| formula | case | method | remark | result |
|---|---|---|---|---|
| amorphous In-Ga-Zn-O (In:Ga:Zn = 5:1:3) | Zn atom (bonded to 5 O; 2.24 Å from the defect) at an O vacancy (charge +2; the missing O was bonded to 2 In and 1 Zn; nearest metals Zn at 2.2 Å, In at 2.3 Å, In at 2.7 Å, Zn at 3.2 Å and In at 3.3 Å) | LAK on r2SCAN geometries | such values missed their lab check; a learned potential made the glass | ⁶⁷Zn C_Q -23.5 MHz |
| Pd in place of one Ti atom 1.8 Å below the Si-terminated C54-TiSi2(111) surface | axes a < b < c | rev-vdW-DF2 | the clean surface is partly reconstructed | Pd height above the topmost atoms of the clean surface -2.11 Å; off-centre displacement of the palladium atom 0.35 Å; nearest Pd–Si separation 2.47 Å; Bader charge on Pd -0.64 e; max. host atom displacement 0.29 Å |